At the DD-PBE0 on HSE06 geometries level, the O–H complex (O_i–H_i) in monoclinic ZrO2 (charge 0, spin 1/2, about C1 symmetry, nucleus: Zr with 8 O at 2.06 to 2.36 Å, 4.26 Å from the atom with the most spin) (remark: this charge is never the stable one; the isotropic part is numerically unsure by about 3 MHz; the isotropic part lacks core polarization) shows an isotropic ⁹¹Zr hyperfine coupling a of -5.07 MHz.